compound & symmetry & system & theory & energy relative to the unstrained cell [meV/atom] & mean in-plane stress, positive in tension [GPa] \\
\hline
BaSrZr2O6 & P4/mmm & +1.5% biaxial strain in the (001) plane & PBEsol & 7.030 & 5.184 \\